Q: What does r²SCAN molecular dynamics give for one impact of a neutral 25 eV He atom on fluorinated m-HfO2(-111) slab with F coverage of 18.3 nm⁻² (normally incident, aimed 1.14 Å from F at height 1.0 Å and 1.30 Å from Hf at depth 0.5 Å, substrate temperature 0 K, depths relative to the highest substrate atom, negative above it) (remark: the slab is thin for this impact; one trajectory, not a mean)?
A: The projectile depth after 0.4 fs is -3.50 Å, the projectile depth after 2.2 fs is -2.85 Å, the projectile depth after 4.1 fs is -2.20 Å, the projectile depth after 6.1 fs is -1.56 Å, the projectile depth after 8.1 fs is -0.92 Å and the projectile depth after 10.2 fs is -0.32 Å.

Task: estimate the r²SCAN molecular dynamics result for one impact of a neutral 25 eV Ar atom on α-cristobalite SiO2(101) with 4.9 single silanols per nm² (incident along the normal, aimed at a point 0.1 Å from the highest Si atom, on a line that passes 0.87 Å from O at the top and 1.68 Å from H 0.1 Å above the top, slab at 0 K, depths below the host's highest atom, negative above it) (remark: one trajectory, not a mean).
Answer: projectile depth after 1.2 fs -3.19 Å, projectile depth after 7.1 fs -2.54 Å, projectile depth after 13 fs -1.90 Å, projectile depth after 20.4 fs -1.18 Å, projectile depth after 28.4 fs -0.60 Å and projectile depth after 39.4 fs -0.05 Å